r2SCAN+rVV10 run on TiN(100) (clean surface), reaction ZnEt2 → ZnEt* + Et* (ZnEt2 = diethylzinc) at a full inhibitor layer of butanethiol (bound by BuSH → C4H9S* + ½ H2; 5.6 per nm²), less one molecule per cell,, supercell area of 1.78 nm² (remark: other bonds change too; the inhibitors move aside, over an unknown barrier; the reference layer relaxed to a lower form) finished: Bader charge of the reacting Ti atom at the transition state = 1.91 e, Bader charge of the reacting Zn atom at the transition state = 0.88 e, Bader charge of the reacting C atom at the transition state = -0.44 e